DFT results

We ran PBE on CuIrNi (Fmm2, No. 42) and found that its formation energy is 0.2 eV per atom.
We ran SevenNet-l3i5 (machine-learned potential) on AlCd3InO6 (R3m, No. 160) and found that its elastic stiffness coefficient c44 is 19.70 GPa, its Hill-averaged Poisson ratio is 0.399, its polycrystalline longitudinal sound velocity is 5.173 km s⁻¹, its transverse sound velocity vt of the polycrystalline aggregate is 2.119 km s⁻¹ and its Debye temperature derived from elastic moduli is 294.7 K.
We ran BLYP on a sheet of VReS4 (-1% biaxial strain in its plane) and found that its hole effective mass (harmonic mean over directions) is 2.536 m_e.
We ran optB88-vdW on C3MoTa2 (C2/m, No. 12) and found that its DOS within ~0.4 eV of EF is 0.405 states/eV per atom.
When TiO2 (P42/mnm) (on the lattice of VO2) is calculated with PBEsol, the mean nearest-neighbour (NN) spacing is 1.896 angstrom and the average distance from the Ti site to its 6 nearest neighbors is 1.908 angstrom.
We ran PBE+D3(BJ) on germanium diselenide (P42/nmc, No. 137) and found that its formation energy is -0.2 eV per atom. Experiment gives GeSe2 (phase not stated) a formation enthalpy of -90 kJ/mol, or -0.311 eV/atom (298 K).
We ran PBEsol on Al2As3In (I-4m2, No. 119) (at the lattice parameters of InAl2Sb3) and found that its lowest optical-branch frequency at the BZ center (negative for an imaginary mode) is 66.86 1/cm.
We ran PBE+D3(BJ) on In2Ga3AlN6 (P3m1) and found that its formation energy is -0.6 eV per atom.